First-principles data

free-standing (001) slab of monoclinic (P21/c) Hf0.5Zr0.5O2 with 6 cation layers, alternate Hf and Zr planes, 2×1 cell, no passivation, 1 Be for Hf and 1 V_O per 53 Å² of cell area, dopants in the innermost layers / LDA on r²SCAN+rVV10 geometries (remark: not checked against measurements) / solution energy per beryllium atom from wurtzite BeO, releasing monoclinic HfO2 2.456 eV per Be